With DFT-r2SCAN, we obtain for C15 GdFe2 a spin moment at the Gd site of 7.62 Bohr magnetons and a spin moment at the Fe site of 2.64 Bohr magnetons.
Calculations on Ba2GdInTe5 [Cmc21] with vdW-DF2 yield a spin moment at the Gd site of 6.89 Bohr magnetons.